[HSE06] cassiterite (SnO₂), substitutional N on the O site, charge +2, spin 1/2, about C1 symmetry, nucleus: O with 3 Sn at 2.07 to 2.09 Å, 2.55 Å from the atom with the most spin (remark: this charge is never the stable one): smallest-magnitude principal value of the ¹⁷O hyperfine tensor = 4.06 MHz, intermediate-magnitude principal value of the ¹⁷O hyperfine tensor = 5.11 MHz, ¹⁷O principal hyperfine coupling constant (largest in magnitude) = -23.2 MHz, core-polarization contribution to the ¹⁷O isotropic hyperfine coupling constant = 7.24 MHz
[PBEsol] Ir (No. 225), under a constant hydrostatic pressure of 4 GPa, in tension along [100], other stresses relaxed, stress and strain counted from the hydrostatic state: tensile stress (true) at 1% extension = 5.13 GPa, tensile stress (true) at 2.5% extension = 12.5 GPa, tensile stress (true) at 5% extension = 23.8 GPa, tensile stress (true) at 7.5% extension = 33.5 GPa, tensile stress (true) at 10% extension = 41.2 GPa
[r²SCAN] low-density amorphous InGaZnO₄ (5.53 g/cm³), O atom (bonded to 3 In and 1 Zn; 2.75 Å from the defect) at an O vacancy holding one H (charge +1; as H on metal; the missing O was bonded to 4 In; nearest metals In at 2.2 Å, In at 2.3 Å, In at 2.5 Å, In at 2.5 Å and Ga at 3.5 Å) (remark: not checked against measurements; a learned potential made the glass; without the cell's charged background, about 0.2 eV higher per unit of positive charge; with the core hole its sign may differ): initial-state O 1s core-level binding energy shift relative to the O average in the defect-free film = 0.30 eV, initial-state chemical shift of the O 1s XPS binding energy from the same atom's defect-free value = 0.30 eV
[HISS] baddeleyite-type HfO₂, substitutional Se on the O site, on the O site with 3 Hf neighbours at a mean 2.08 Å, net spin 0 μB at charge +4 and 1 μB at charge +3, in a metastable form at charge +4 (remark: it has rearranged away from the named sites; one charge is never the lowest (negative U); this method missed its lab check): transition level ε(4+/3+) measured from the VBM = 2.40 eV, transition level ε(4+/3+) measured down from the CBM = 4.17 eV
[r²SCAN] BaF2 (Fm-3m), cleavage on the (111) plane, fluorite-type structure, cut between atomic planes 1.79 Å apart, with F outermost on both sides: energy per unit area to pull the two half-crystals rigidly apart by 1.4 Å = 0.589 J m-2, energy per unit area to pull the two half-crystals rigidly apart by 1.9 Å = 0.662 J m-2, energy per unit area to pull the two half-crystals rigidly apart by 2.6 Å = 0.702 J m-2, energy per unit area to pull the two half-crystals rigidly apart by 3.6 Å = 0.716 J m-2, decohesion energy for complete rigid separation = 0.719 J m-2
[ωB97M-V/C-PCM//B3LYP-D4] aqueous cleavage of the Si-C bond of Si(OH)3-C≡CH (a cluster model of a low-k film, as made or after a plasma) by acid hydrolysis with H3O⁺, 3 further explicit waters, etchant at 1 mol/L, associative path (remark: this method missed its lab check; the change with temperature is unreliable; probably too high, as the hydronium must stay beside the bond): log10 of the Eyring rate constant per bond (s⁻¹) at 80 °C and 1 M etchant = -11.9, log10 of the Eyring rate constant per bond (s⁻¹) at 160 °C and 1 M etchant = -9.3
[PBEsol on r2SCAN geometries] Pt on Ti's site in amorphous TiN, mean over sites (remark: not checked against measurements; a learned potential made the glass; sites were chosen for an easy hop of the host's atom): Em (hop into adjacent Ti vacancy) = 0.39 eV
[HSE06+rVV10 on r2SCAN+rVV10 geometries] one Pb atom on free-standing monolayer 1T-ZrS2 with two S vacancies, one in each face and as close as they can be (remark: the same calculation in r2SCAN+rVV10 missed its lab check; the empty opening is metastable): binding energy at the most stable site, relative to the free atom (positive = bound) = 2.86 eV, energy of the lowest-energy site referenced to the adatom on the pristine sheet = -0.61 eV
[PBEsol] monoclinic (P21/c) HfO2 with Ca on 3.12% of the cation sites and compensating vacancies on 1.56% of the O sites, clamped to the polar phase's (111) plane at +3% biaxial strain, in its own lowest orientation, one quasi-random Hf31CaO63 cell (remark: not checked against measurements): relative energy with respect to the ferroelectric Pca2_1 film = -52.8 meV per formula unit
[ωB97M-V//ωB97X-D3(BJ)] gas-phase dissociative ionization e⁻ + Hf(vinyl)(OMe)3 → Hf(OMe)3⁺ + C2H3 + 2 e⁻ (remark: not checked against measurements): thermochemical threshold Eth(0 K) = 9.72 eV
[scalar-relativistic r2SCAN] single gas-phase pair of neutral Tc and Ru atoms, lowest electronic state found, relative to the separate atoms (remark: not checked against measurements): interaction energy at a separation of 0.3 Å = 11127.0 eV, interaction energy at a separation of 0.35 Å = 7631.5 eV, interaction energy at a separation of 0.4 Å = 5314.3 eV, interaction energy at a separation of 0.45 Å = 3741.9 eV, interaction energy at a separation of 0.5 Å = 2722.9 eV, interaction energy at a separation of 0.6 Å = 1547.8 eV
[harmonic transition-state theory on r2SCAN+rVV10//rev-vdW-DF2] reaction Mo(CH3NCH2)(N(CH3)2)3* → Mo(N(CH3)2)3* + CH3NCH2* on Mo(110) (remark: the same calculation in rev-vdW-DF2 missed its lab check on barriers): decadic logarithm of the forward rate coefficient in s⁻¹ at 200 °C = 8.4, decadic logarithm of the forward rate coefficient in s⁻¹ at 300 °C = 9.3, decadic logarithm of the forward rate coefficient in s⁻¹ at 400 °C = 10.0, log10 of the reverse rate constant in s⁻¹ at 300 °C, per site at unit coverages = -1.6
[r2SCAN+rVV10] hydroxylated α-Al2O3(0001), with 15.3 bridging OH per nm², gain peak (mostly the O-H stretch of OH bonded to Hf) in the infrared difference spectrum (after less before, reacting groups only, field normal to the surface, 20 cm-1 line width) of the step O-HfCl3* + H2O → O-HfCl2(OH)* + HCl (earlier: HfCl4 binds at O-H and loses Cl as HCl), 1.4 nm² cell (remark: not checked against measurements; the product may have lower forms): increase in IIR per cell, reported as one line of the same peak amplitude = 43 km/mol
[r2SCAN+rVV10//rev-vdW-DF2] reaction AlH(EtCp)* → AlH* + (EtCp)* on Al/Ir-terminated IrAl(110) (remark: this method puts whole depositions too far uphill): ΔE of reaction with adsorbates at infinite separation = 0.18 eV
[HISS] 4H-SiC, N–H defect pair (N_C–Hᵢ), on the quasi-cubic site of C, net spin 1 μB at charge +1 and 0 μB at charge 0 (remark: one charge is never the lowest (negative U); such values missed their lab check): full width at half maximum of the emission band at 0 K for electron capture at charge +1 = 0.63 eV
[r2SCAN + a Boltzmann size-effect model] Li₂PdIn (No. 216), (001) top surface, current in that plane and perpendicular to [110], single crystal with fully diffuse surfaces (remark: not checked against measurements; its bulk resistivity comes from a calculation that missed its lab check): electrical resistivity as a 5 nm thin film at 295 K = 18.3 μΩ-cm, electrical resistivity as a 10 nm thin film at 295 K = 13.4 μΩ-cm, electrical resistivity as a 20 nm thin film at 295 K = 10.8 μΩ-cm
[r2SCAN on r2SCAN+rVV10 geometries] dried a-SiO₂ slab with a free OH coverage of 1.4 nm⁻² and strained Si exposed at the surface, F atom (in ClF; bonded to Cl) of reacted ClF3 (split into ClFO (with O from the slab, with no bond to the surface) and 2 × F (on Si)), coverage 0.69 per nm² (remark: one small patch, and a learned potential made the glass; the surface is metastable, as it has a lower form; other products may be lower): ground-state Bader charge of F = -0.42 e
[ωB97M-V//ωB97X-D3(BJ)] the gas-phase dissociative ionization e⁻ + SiMe2(CF3) → SiMe(CF3)⁺ + CH3 + 2 e⁻ (remark: not checked against measurements): thermochemical threshold Eth(0 K) = 11.48 eV
[HSE06 on r2SCAN geometries] amorphous In-Ga-Zn oxide (In:Ga:Zn = 5:1:6), In atom (bonded to 5 O; 3.79 Å from the defect) at an O vacancy (charge 0; the missing O was bonded to 2 In and 2 Zn; nearest metals In at 1.4 Å, Zn at 2.2 Å, Zn at 2.6 Å, Zn at 2.6 Å and In at 2.7 Å) (remark: such values missed their lab check, which had only other elements; a learned potential made the glass): ¹¹⁵In quadrupolar coupling constant C_Q = 210 MHz
[HSE06] hexagonal GaN, Fe–vacancy defect pair (Fe_Ga–V_Ga), charge -3, spin 5/2, about C1 symmetry, nucleus: Ga with 4 N at 1.86 to 1.98 Å, 3.13 Å from the atom with the most spin (remark: the isotropic part lacks core polarization): A_iso(⁶⁹Ga) = 17.7 MHz, ⁶⁹Ga anisotropic hyperfine parameter b (A∥ = a + 2b) = 1.62 MHz
[HISS] nitrogen substituting for oxygen in amorphous indium gallium zinc oxide (In:Ga:Zn = 1:1:2), at an O site originally bonded to Zn at 1.97 Å, In at 2.12 Å, In at 2.17 Å, In at 2.30 Å (remark: a learned potential made the glass; not checked against measurements, and a related check on crystals missed; one site in one model): transition level ε(+/-) measured down from the CBM = 1.39 eV, transition level ε(+/-) measured from the VBM = 1.98 eV
[r2SCAN-D4/SMD//B3LYP-D4] splitting of Si(CH₃)(OH)₂–OH (a cluster mimicking low-k organosilica) at the Si–O bond by HF₂⁻ under aqueous conditions, 3 further explicit waters, etchant at 1 mol/L, associative path (remark: this method missed its lab check): Gibbs free energy of the reactant complex relative to the separated reactants at 25 °C = 2.0 kJ mol⁻¹, ΔG at 25 °C from the separated reactants to the first transition state (Si–F bond formation with hydrogen transfer) = 56.3 kJ mol⁻¹, ΔG for forming the first intermediate, an adduct, from the separate reactants at 25 °C = 38.9 kJ mol⁻¹, relative Gibbs energy of TS2 (2 H transfers, 25 °C, separated reactants = 0) = 41.5 kJ mol⁻¹, ΔG of the second intermediate vs. separated reactants (adduct, 25 °C) = 35.6 kJ mol⁻¹, Int3 adduct free energy vs. free reactants (25 °C) = 33.0 kJ mol⁻¹
[CCSD(T)//ωB97X-D3(BJ)] gas-phase electron–C₂H collision process yielding the CH⁺ fragment ion, a neutral C atom and 2 free electrons, parent molecule: ethynyl radical (remark: not checked against measurements): thermochemical threshold Eth(0 K) = 18.10 eV
[ωB97M-V/SMD//B3LYP-D4 with no outer waters] aqueous CH6N⁺, singlet; ligand, in any protonation state: methylamine: E_HOMO = -13.762 eV, orbital energy of the possibly diffuse LUMO = 1.123 eV, continuum solvation free energy ΔG_solv = -311.2 kJ mol⁻¹, total dipole moment (COM origin) = 2.83 D
[r2SCAN+rVV10] Si(nPr)Cl3 adsorbed on Co(0001), with a full layer of H in fcc hollows, coverage 1.19 per nm², intact: deformation energy of the surface = 0.00 eV, E_def(adsorbate) = 0.02 eV, interaction energy between the distorted adsorbate and distorted surface = -0.59 eV, E_ads,nl (nonlocal dispersion part of the adsorption energy) = -0.49 eV
[RPBE//rev-vdW-DF2] reaction Ni(iPr-dad)2* → Ni(CH3CH(CH3)NCHCHNC(CH3)CH3)(iPr-dad)* + H* on Ni/Si-terminated NiSi(111) precovered with 13.0 Si per nm², 1.54 nm² cell, iPr-dad: 1,4-diisopropyl-1,4-diazabutadiene (remark: the search may have missed a lower arrangement of the layer): ETS − E(gas-phase reactant) = 1.53 eV
[binary-encounter-Bethe (BEB) theory on Hartree-Fock orbitals with an ωB97M-V threshold] gaseous Zn(NMe2), name: (dimethylamido)zinc (remark: not checked against measurements): electron-impact total ionization cross section (TICS) at 50 eV = 10.5 Å², electron-impact total ionization cross section (TICS) at 70 eV = 11.0 Å², electron-impact total ionization cross section (TICS) at 100 eV = 10.8 Å², electron-impact total ionization cross section (TICS) at 200 eV = 8.84 Å², electron-impact total ionization cross section (TICS) at 500 eV = 5.48 Å², electron-impact total ionization cross section (TICS) at 1000 eV = 3.44 Å²
[PBE0-D3(BJ) on r2SCAN+rVV10 geometries] SiN:H (amorphous, H content 20 at.%, model Si₄₄N₆₂H₂₆), reaction Si-N + H2O → Si-OH + H-N of one molecule with one Si-N bond, mean over 3 typical bonds (remark: barely checked against measurements; the glass is a bond-switching model; probably about 0.2 eV too low, to judge by coupled cluster on molecules; many such bonds gave no path; at some sites the attacked bond doesn't fully break; at some sites it includes a lasting rearrangement of the glass): ΔE‡ (relative to the separated gas molecule and glass) = 1.87 eV
[B3LYP-D4/C-PCM] reaction intermediate for cleavage of the V–O bond in VO(OH)₂-OVO(OH)₂ (V₂O₅ cluster model) by HCl in aqueous solution, 3 further explicit waters, etchant at 1 mol/L, its parts already together, a path on which the metal first binds the new group; at this point: with the bond whole and a new group other than water on the metal: distance between the central V and the leaving O = 1.889 angstrom, vanadium–chlorine distance in the new bond = 2.225 angstrom, angle between the newly formed bond and the leaving-group bond = 110 °
[PBEsol (partly with r2SCAN force constants) + T-matrix and Boltzmann transport] β-Si₃N₄ (No. 176), substitutional Se on the N site, 2c (on the threefold axis) N site, charge +1, no free-carrier scattering, 1e20 defects/cm³ (remark: the same calculation in r2SCAN missed its lab check on dopants that give free carriers; this method makes the pure crystal's conductivity far too high): avg. phonon-defect scattering rate (ΔM only, f = 2 THz) = 1.1 ns⁻¹, avg. phonon-defect scattering rate (ΔM only, f = 3 THz) = 8.6 ns⁻¹, avg. phonon-defect scattering rate (ΔM only, f = 4 THz) = 52 ns⁻¹, avg. phonon-defect scattering rate (ΔM only, f = 6 THz) = 110 ns⁻¹, avg. phonon-defect scattering rate (ΔM only, f = 8 THz) = 60 ns⁻¹, avg. phonon-defect scattering rate (ΔM only, f = 12 THz) = 54 ns⁻¹
[r²SCAN] WSi₂ (No. 139), substitutional Se on the Si site at a stacking fault on the (110) plane, with a shift of 1/4[1-11]: net atomic charge of Se from Bader analysis, site nearest the fault plane = -0.68 e, d_min(Se–X) at the site nearest the fault plane, X = any neighboring atom = 2.599 angstrom, Q_Bader(Se), far from the fault = -0.67 e, dNN(Se) far from the fault = 2.609 angstrom, relaxation volume far from the fault = 4.8 Å3
[r2SCAN-D4/SMD//B3LYP-D4] Si-Si bond cleavage by aqueous HF in the SiH₂(OH)-Si(SiH₃)(GeH₃)₂ cluster model of SiGe, 3 further explicit waters, etchant at 1 mol/L, associative path (remark: this method missed its lab check; in ωB97M-V/SMD it lies below a neighboring minimum, so is no barrier from that side): ΔG(TS3, H transfer) vs. separated reactants at 25 °C = 38.5 kJ mol⁻¹